crystal & symmetry & system & theory & remark & result \\
\hline
amorphous mixed oxide of indium, gallium and zinc in the atomic proportions 1:4:1 & - & O atom (neighbours Ga at 1.85 Å (which has 4 O), Ga at 1.88 Å (4 O), Ga at 1.89 Å (4 O); 2.5 Å from the defect) at an O vacancy holding one H (charge +1; as H on metal; the missing O was bonded to 3 Ga; nearest metals Ga at 1.8 Å, Ga at 2.0 Å, Ga at 2.5 Å, Ga at 3.4 Å and In at 3.6 Å) & r2SCAN & such values missed their lab check; a learned potential made the glass & C_Q(¹⁷O) 5.31 MHz; quadrupole asymmetry parameter η 0.27 \\
yttrium monosilicide & Cmcm & Y randomly substituted for Si, 6.2 defects per 100 lattice sites, i.e. 12% of the Si sublattice, static lattice, directionally averaged & PBEsol + Kubo-Greenwood & - & ρ$_{0}$ 176 μΩ cm; ρ$_{res}$/c (c = defect concentration) 28 μΩ cm per % of sites \\
the reaction HfH(NH)F* → HfH(NH)* + F* on Hf/N-terminated HfN(100) & - & - & rev-vdW-DF2 & - & Hf-F bond length in the transition state (breaking bond) 3.61 Å; rigid-slab imaginary frequency at the first-order saddle point, given as a positive number 96 cm⁻¹; net QTAIM charge on the adsorbate in the transition state -1.28 e; zero-point energy correction to the forward activation energy -0.04 eV \\
monoclinic hafnium oxide & - & Ir incorporated on the Hf sublattice (Ir$_{\mathrm{Hf}}$), charge -2, spin 1/2, about C1 symmetry, nucleus: Hf with 7 O at 2.04 to 2.30 Å, 3.59 Å from the atom with the most spin & HSE06 & this charge is never the stable one & N↑ − N↓ in the atom's Voronoi cell 0.007 electrons; local p-channel spin population (PAW-sphere projection) 0.001 electrons; integrated d spin density inside the atomic PAW sphere 0.007 electrons \\
amorphous mixed oxide of indium, gallium and zinc in the atomic proportions 2:3:1 & - & Ga atom (bonded to 5 O at 1.81 to 2.06 Å), defect-free, melt-quenched sample 6 & r2SCAN & such values missed their lab check; a learned potential made the glass & quadrupole interaction constant C_Q of the ⁷¹Ga nucleus -36.7 MHz; quadrupole asymmetry parameter η 0.40 \\
a-In-Ga-O (cation ratio In:Ga = 1:2) & - & metal with a share of the trapped electrons at interstitial H (charge -1; with two electrons trapped on metals) & LAK ΔSCF on r²SCAN geometries & not checked against measurements; a learned potential made the glass; some sites aren't minima in HSE06; most sites include a lasting rearrangement of the glass; most sites are probably less stable than at charge +1 & 1-sigma scatter of the Ga 2p core-electron binding energy shift (ΔCEBE) across 19 sites where the atom concerned is gallium 0.25 eV \\
W2N & I41/amd & free-standing 0.39 nm thick (001) film, 6 atomic layers, both faces W-terminated and cut 0.14 Å above the next N layer & PBEsol on rescaled r²SCAN geometries & - & Fermi-level DOS per atom 0.494 states/(eV atom) \\
the aqueous oxidation of the Si-Si bond of Si(OH)2-Si on an edge of a ten-atom cage cut from silicon and capped with H, as on a (100) face (a cluster model of silicon) by ClO⁻ & - & 3 further explicit waters, etchant at 1 mol/L, one-step oxidation & B3LYP-D4/C-PCM & this method missed its lab check; only the oxidant's O transfer was searched, and its Cl transfer may be much faster & free energy difference at 25 °C between the two points that fix the ωB97M-V barrier (upper minus lower) 45.6 kJ mol⁻¹ \\
one molecule of Cl$_{2}$ on a pristine free-standing double layer of hexagonal SiO$_{2}$ & - & at the penetration transition state & r²SCAN+rVV10 & - & pore widening as mean in-plane displacement of the nearest O atoms away from the guest 0.12 Å; pore widening as mean in-plane displacement of the nearest Si atoms away from the guest 0.05 Å \\
Int2 of Si-Si bond breaking in Si(OH)$_{3}$-SiF$_{3}$ by HF$_{2}$⁻ in aqueous solution (cluster model of silicon) & - & 3 further explicit waters, etchant at 1 mol/L, associative path; at this point: with the bond broken and a new group on the center & B3LYP-D4/C-PCM & - & distance between the central Si and the leaving Si 5.062 Å; Si–F distance to the incoming group 1.615 Å; ∠(new ligand–central atom–leaving group) 109 ° \\
inward diffusion of O at the Mo/Si-terminated tetragonal MoSi2(110) surface & - & the most weakly bound atom of an adsorbed layer of 5.6 O atoms/nm² (3 per cell), with the others left on the surface, from its most stable site on the surface to that up to 2.15 Å deep & rev-vdW-DF2 + harmonic transition-state theory & not checked against measurements; the saddle leads to a state with another adatom moved & log10 k (k in s⁻¹) at 200 °C -7.6; log10 k (k in s⁻¹) at 300 °C -3.9; log10 k (k in s⁻¹) at 400 °C -1.4 \\
c-boron arsenide & - & W in an interstitial position (W$_{\mathrm{i}}$), neutral, defect concentration 1 × 10²⁰ cm⁻³ & PBEsol (partly with r²SCAN force constants) + T-matrix and Boltzmann transport & the same calculation in r2SCAN missed its lab check; from a small supercell, whose images affect the defect strongly; the force constants are rough & average rate of phonon scattering by defects at 1.5 THz from bond-stiffness changes alone 1.8 ns⁻¹; average rate of phonon scattering by defects at 2 THz from bond-stiffness changes alone 8.5 ns⁻¹; average rate of phonon scattering by defects at 3 THz from bond-stiffness changes alone 310 ns⁻¹; average rate of phonon scattering by defects at 4 THz from bond-stiffness changes alone 110 ns⁻¹; average rate of phonon scattering by defects at 6 THz from bond-stiffness changes alone 150 ns⁻¹; average rate of phonon scattering by defects at 8 THz from bond-stiffness changes alone 120 ns⁻¹ \\
gaseous Zr(SiMe3)(OMe)3 & - & name: trimethoxo(trimethylsilyl)zirconium & G0W0@ωB97X-D3(BJ)//ωB97X-D3(BJ) & not checked against measurements & binding energy of occupied level 1 counted down from the HOMO, degenerate levels counted once 7.6 eV; binding energy of occupied level 2 counted down from the HOMO, degenerate levels counted once 10.2 eV; binding energy of occupied level 3 counted down from the HOMO, degenerate levels counted once 10.3 eV; binding energy of occupied level 4 counted down from the HOMO, degenerate levels counted once 10.7 eV; binding energy of occupied level 5 counted down from the HOMO, degenerate levels counted once 11.1 eV; binding energy of occupied level 6 counted down from the HOMO, degenerate levels counted once 13.1 eV \\
reaction of NiHCl with H$_{2}$ to form NiH$_{2}$ and HCl in the gas phase & - & - & collision-limit rate theory on ωB97M-V//ωB97X-D3(BJ) & this method missed its lab check on rates; no saddle was found, and the real rate may be far lower; a ground state's spin is unsure; one step's saddle wasn't found in DFT & common logarithm of an upper bound on the high-pressure-limit reaction probability per collision at 100 °C -18.8; common logarithm of an upper bound on the high-pressure-limit reaction probability per collision at 200 °C -14.8; common logarithm of an upper bound on the high-pressure-limit reaction probability per collision at 300 °C -12.3; common logarithm of an upper bound on the high-pressure-limit reaction probability per collision at 400 °C -10.5 \\
gaseous TiCl4(NH3) & - & name: amminetetrachlorotitanium & binary-encounter-Bethe (BEB) theory on G0W0 levels//ωB97X-D3(BJ) & not checked against measurements & peak electron-impact total ionization cross section (TICS) 20.6 Å²; electron kinetic energy at the ionisation cross-section peak (E$_{peak}$) 70 eV \\
AlN, layered hexagonal, buckling suppressed by constraint, cation-site dopants Ga (12.5%) and Gd (12.5%) & - & fully relaxed Al$_{36}$Ga$_{6}$Gd$_{6}$N$_{48}$ supercell, one special quasi-random structure & r²SCAN+rVV10 & - & crystal volume per cation-sublattice site 21.75 Å³; axial ratio c/a 1.290 \\
orthorhombic Hf0.5Zr0.5O2 between TiN(111) electrodes with 5.6 more O per nm² & - & O atom (bonded to 1 Ti at 1.92 Å and 2 Zr at 2.00 to 2.06 Å; 2.5 Å from the defect's centre; 1.9 Å into the orthorhombic Hf0.5Zr0.5O2 from the electrode's outer plane that the polarization points away from) at interstitial N (1.4 Å outside the electrode's outer plane that the polarization points away from) in a stack & r²SCAN ΔSCF & atoms' shifts narrowly missed their lab check; one small model of the interface; the oxide has a head-to-head domain wall; includes a wider rearrangement of the stack; atoms move off their sites; the oxide's binding energies are probably too high & Fermi-level-referenced O 1s binding energy (calibrated with one measured line) 530.07 eV \\
a-Ga-Zn-O (cation ratio Ga:Zn = 5:1) & - & O atom (bonded to 3 Ga; 3.43 Å from the defect) at an O vacancy (charge +2; the missing O was bonded to 2 Ga and 1 Zn; nearest metals Ga at 2.1 Å, Ga at 2.5 Å, Zn at 2.6 Å, Ga at 2.9 Å and Ga at 3.3 Å) & LAK on r²SCAN geometries & such values missed their lab check; a learned potential made the glass; includes a lasting rearrangement of the glass & C_Q(¹⁷O) 5.15 MHz \\
gas-phase ligand exchange Cu(dmap)2 + Zn(C2H5)2 → Cu(C2H5)(dmap) + Zn(C2H5)(dmap) & - & dmap: 1-dimethylamino-2-propoxide & transition-state theory with Eckart tunneling on PW6B95-D3(BJ)//ωB97X-D3(BJ) & not checked against measurements; overstated, as the saddle lies below the reactants & log10 of the bimolecular rate constant in cm³/(molecule·s) at 100 °C (high-pressure limit) -15.1; log10 of the bimolecular rate constant in cm³/(molecule·s) at 200 °C (high-pressure limit) -14.5; log10 of the bimolecular rate constant in cm³/(molecule·s) at 300 °C (high-pressure limit) -14.8; log10 of the bimolecular rate constant in cm³/(molecule·s) at 400 °C (high-pressure limit) -15.0 \\
amorphous mixed oxide of indium, gallium and zinc in the atomic proportions 1:1:4 & - & Zn atom (bonded to 4 O; 3.78 Å from the defect) at an O vacancy holding two H (charge 0; as two H on metals; the missing O was bonded to 1 In, 1 Ga and 2 Zn; nearest metals Ga at 1.8 Å, Zn at 2.1 Å, In at 2.4 Å, Zn at 2.6 Å and Ga at 3.3 Å) & LAK on r²SCAN geometries & such values missed their lab check; a learned potential made the glass & electric quadrupole interaction constant C_Q(⁶⁷Zn) 16.0 MHz \\
Sr-doped antipolar orthorhombic Pbca Hf$_{0.5}$Zr$_{0.5}$O$_{2}$ with 3.12% Sr on the cation sites and 1.56% charge-compensating O vacancies on the O sites & - & epitaxially strained to the (001) plane of the polar phase at -1% biaxial strain, in its own lowest-energy orientation, single Zr$_{16}$Hf$_{15}$SrO$_{63}$ SQS & r²SCAN+rVV10 & not checked against measurements & energy relative to the polar o-phase (Pca2_1) film -21.1 meV per formula unit \\
AlN(10-10) with coadsorbed NH$_{2}$ and H, one on each first-layer Al and N atom, respectively & - & C atom (in C5H5Mg; bonded to H, 2 C and Mg; one of 3 alike) of the adsorbed product of the step N-H* + MgCp2 → N-Mg(C5H5)* + CpH, surface concentration Γ = 1.08 nm⁻² & r²SCAN+rVV10 & the product may have lower forms & length of the C–H bond 1.08 Å; d$_{min}$(C–C) 1.42 Å; longest C-C bond distance 1.43 Å; length of the C–Mg bond 2.30 Å; vertical distance above the highest heavy atom of the adsorbate-free surface 2.2 Å \\
diamond cubic Si & Fd-3m & Au on Si's site next to interstitial O, in its lowest form at each charge & HSE06 & - & formation energy relative to the unstrained crystal at -1.5% hydrostatic volume strain, charge -1, Fermi energy at the valence band edge 121 meV; formation energy relative to the unstrained crystal at +1.5% hydrostatic volume strain, charge -1, Fermi energy at the valence band edge -120 meV; change in defect formation energy at -2% biaxial strain in the (001) plane, most favorable orientation, charge state -1, Fermi level at the VBM -76 meV; change in defect formation energy at +2% biaxial strain in the (001) plane, most favorable orientation, charge state -1, Fermi level at the VBM -542 meV; formation enthalpy change of the defect in charge state -1 with uniaxial loading along [110] to -1% strain, preferred orientation, Fermi energy at the valence-band edge -113 meV; formation enthalpy change of the defect in charge state -1 with uniaxial loading along [110] to +1% strain, preferred orientation, Fermi energy at the valence-band edge -174 meV \\
SiMe2(NMe2)2 adsorbed on amorphous Al2O3 with 7.2 F per nm² & - & non-dissociative adsorption, θ = 0.90 nm⁻² & r²SCAN+rVV10 & not checked against measurements; one small patch, and a learned potential made the glass; the surface is metastable, as it has a lower form & ΔE$_{ads}$ (negative means binding) -2.09 eV \\